Task: estimate the DFT-LDA result for orthorhombic InGaPAs [Pmm2, #25] (remark: doubtful: the gap is so narrow that the bands may be inverted).
Answer: hole effective mass mh* harmonically averaged over directions 0.054 m_e

Task: estimate the rVV10 result for triclinic C6H2B2Cl2S4 [P-1, #2] (external pressure of 2 GPa) (remark: doubtful).
Answer: hole effective mass mh* harmonically averaged over directions 0.833 m_e

Task: estimate the r2SCAN meta-GGA result for LiSr2AuO4 [P4/mmm] (+2% biaxial strain in the (001) plane).
Answer: hole effective mass mh* harmonically averaged over directions 1.378 m_e, E_strained − E_unstrained 9.205 meV/atom and avg. in-plane stress (+ = tension) 5.302 GPa

Q: What does rev-vdW-DF2 give for GaBr2I [C2/m] (at 2 GPa) (remark: doubtful)?
A: The hole effective mass mh* harmonically averaged over directions is 1.510 m_e.

Task: estimate the DFT (PBEsol) result for chalcopyrite AGS [I-42d, #122] (-1.6% biaxial strain parallel to (110)).
Answer: hole effective mass mh* harmonically averaged over directions 0.377 m_e and avg. in-plane stress (+ = tension) -1.829 GPa

Task: estimate the r2SCAN+D3(BJ) result for trigonal InSbSSe2 [P3m1, #156].
Answer: hole effective mass mh* harmonically averaged over directions 0.528 m_e and median optical transition energy 3.442 eV

Task: estimate the r2SCAN meta-GGA result for tetragonal In2GaPAs2 [I-4m2, #119].
Answer: hole effective mass mh* harmonically averaged over directions 0.092 m_e, Hill shear modulus 35.84 GPa, VRH-averaged elastic modulus E 90.88 GPa, elastic tensor component C11 119.6 GPa and elastic tensor component C12 25.92 GPa

Q: What does DFT-LDA give for trigonal Hf5SSe9 [P3m1, #156]?
A: The hole effective mass mh* harmonically averaged over directions is 0.246 m_e.

Task: estimate the LAK result for NaMgSb [P4/nmm] (+2% uniaxial strain along [110], other dimensions held).
Answer: hole effective mass mh* harmonically averaged over directions 0.329 m_e and axial stress under uniaxial loading (tensile positive) 0.688 GPa

Task: estimate the DFT (PBEsol) result for monoclinic Bi2Ge2O7 [C2/m, #12] (remark: doubtful: two programs disagree under PBEsol).
Answer: hole effective mass mh* harmonically averaged over directions 1.130 m_e

Q: What does DFT (PBEsol) give for monoclinic FeNbO4 [P2/c] (remark: doubtful)?
A: The hole effective mass mh* harmonically averaged over directions is 1.568 m_e.

Q: What does DFT (PBEsol) give for layered perovskite strontium pyroniobate [Cmc2_1, #36] (-1.6% strain applied along the [001] axis) (remark: doubtful)?
A: The hole effective mass mh* harmonically averaged over directions is 2.541 m_e.

Q: What does TASK give for hexagonal MgHgZnSe3 [P6_3mc, #186] (external pressure of 6 GPa)?
A: The hole effective mass mh* harmonically averaged over directions is 0.491 m_e.

Q: What does r2SCAN+D3(BJ) give for orthorhombic carbon monoxide [Pnma, #62] (external pressure of 2 GPa) (remark: doubtful)?
A: The hole effective mass mh* harmonically averaged over directions is 3.614 m_e.

Q: What does r2SCAN meta-GGA give for BiIn2FeO6 [R3] (remark: not the ground state)?
A: The hole effective mass mh* harmonically averaged over directions is 2.148 m_e, the Hill shear modulus is 56.21 GPa, the VRH-averaged elastic modulus E is 151.4 GPa, the elastic tensor component C11 is 273.9 GPa, the elastic tensor component C12 is 152.7 GPa and the elastic tensor component C13 is 119.6 GPa.

Q: What does BLYP give for trigonal Sr2CdZnO2S2 [P3m1, #156]?
A: The hole effective mass mh* harmonically averaged over directions is 0.599 m_e.

Task: estimate the rev-vdW-DF2 result for orthorhombic hafnium trisulfide [Cmcm, #63].
Answer: hole effective mass mh* harmonically averaged over directions 0.889 m_e

Task: estimate the vdW-DF-C09 result for orthorhombic Cs4Sn2Cl4IBr3 [Amm2, #38].
Answer: hole effective mass mh* harmonically averaged over directions 0.243 m_e

Q: What does r2SCAN meta-GGA give for Cs2PdHg2Cl8 [C2/m] (remark: doubtful)?
A: The hole effective mass mh* harmonically averaged over directions is 4.857 m_e.

Q: What does r2SCAN+D3(BJ) give for C4Te6 [P21/c] (remark: doubtful)?
A: The hole effective mass mh* harmonically averaged over directions is 1.238 m_e.

Q: What does r2SCAN-L give for monoclinic CaSnCl4 [C2/m, #12] (remark: doubtful)?
A: The hole effective mass mh* harmonically averaged over directions is 1.198 m_e.

Q: What does optB88-vdW give for C3H6N6O5 [P21/c] (at 1.5 GPa) (remark: doubtful)?
A: The hole effective mass mh* harmonically averaged over directions is 7.062 m_e.

Q: What does r2SCAN+D3(BJ) give for rhombohedral carbon disulphide [R-3c, #167]?
A: The hole effective mass mh* harmonically averaged over directions is 1.983 m_e.

Task: estimate the r2SCAN meta-GGA result for NaSrHgBi [F-43m] (-1.5% biaxial strain in the (001) plane) (remark: doubtful: two programs disagree under PBEsol).
Answer: hole effective mass mh* harmonically averaged over directions 0.263 m_e